Simulation summary

r2SCAN with spin–orbit coupling run on double perovskite Sr2CaIrO6 finished: magnetic anisotropy constant = 2.89 MJ/m³, magnetic anisotropy energy = 2.5 meV per magnetic atom
r2SCAN with spin–orbit coupling run on OsHCl6 [#2] finished: magnetic anisotropy constant = 0.23 MJ/m³, magnetic anisotropy energy = 0.26 meV per magnetic atom
r2SCAN with spin–orbit coupling run on Rb3CrF7 (rubidium chromium fluoride) [#127] finished: magnetic anisotropy constant = 0.18 MJ/m³, magnetic anisotropy energy = 0.21 meV per magnetic atom
r2SCAN with spin–orbit coupling run on SrCr2O4 (strontium chromium oxide) [#11] finished: magnetic anisotropy constant = 0.065 MJ/m³, magnetic anisotropy energy = 0.017 meV per magnetic atom
r2SCAN with spin–orbit coupling run on Ti-Mn-Ga compound TiMnGa [#194] finished: magnetic anisotropy constant = -0.079 MJ/m³, magnetic anisotropy energy = -0.022 meV per magnetic atom
r2SCAN with spin–orbit coupling run on Ca-Mg-Ni compound Ca2Mg2Ni15 [#166] finished: magnetic anisotropy constant = 1.36 MJ/m³, magnetic anisotropy energy = 0.14 meV per magnetic atom, magnetic anisotropy field = 9.9 T, magnetic hardness parameter = 3.79, bound on the energy product = 24 kJ/m³
r2SCAN with spin–orbit coupling run on Fe-Ni compound FeNi3 [#166] finished: magnetic anisotropy constant = -0.14 MJ/m³, magnetic anisotropy energy = -0.0096 meV per magnetic atom; vs lab value: FeNi3 (Pm-3m): magnetic anisotropy constant -0.0025 MJ/m³ (K1, atomically ordered)
r2SCAN with spin–orbit coupling run on Fe6CoGe (iron cobalt germanide) [#123] finished: magnetic anisotropy constant = 0.47 MJ/m³, magnetic anisotropy energy = 0.040 meV per magnetic atom, magnetic anisotropy field = 0.54 T, magnetic hardness parameter = 0.35, bound on the energy product = 708 kJ/m³
r2SCAN with spin–orbit coupling run on Mg-Mn-Rh compound MgMn4Rh5 [#123] finished: magnetic anisotropy constant = -0.025 MJ/m³, magnetic anisotropy energy = -0.0055 meV per magnetic atom
r2SCAN with spin–orbit coupling run on MnPS3 [R-3] finished: magnetic anisotropy constant = 0.0037 MJ/m³, magnetic anisotropy energy = 0.0024 meV per magnetic atom
r2SCAN with spin–orbit coupling run on Ti-Fe-Rh compound Ti2FeRh [#123] finished: magnetic anisotropy constant = -0.15 MJ/m³, magnetic anisotropy energy = -0.051 meV per magnetic atom
r2SCAN with spin–orbit coupling run on Hf2Mn3Si (hafnium manganese silicide) [#12] finished: magnetic anisotropy constant = 3.56 MJ/m³, magnetic anisotropy energy = 0.67 meV per magnetic atom, magnetic anisotropy field = 43 T, magnetic hardness parameter = 10.14, bound on the energy product = 9 kJ/m³
r2SCAN with spin–orbit coupling run on Mn3PdN antiperovskite finished: magnetic anisotropy constant = 0.14 MJ/m³, magnetic anisotropy energy = 0.019 meV per magnetic atom
r2SCAN with spin–orbit coupling run on Rh-Sn compound Rh2Sn [#62] finished: magnetic anisotropy constant = 0.086 MJ/m³, magnetic anisotropy energy = 0.013 meV per magnetic atom
r2SCAN with spin–orbit coupling run on NaCa2VF8 (sodium calcium vanadium fluoride) [#65] finished: magnetic anisotropy constant = 0.0060 MJ/m³, magnetic anisotropy energy = 0.0065 meV per magnetic atom
r2SCAN with spin–orbit coupling run on Nb-Ni-Pd compound NbNiPd6 [#69] finished: magnetic anisotropy constant = 0.040 MJ/m³, magnetic anisotropy energy = 0.029 meV per magnetic atom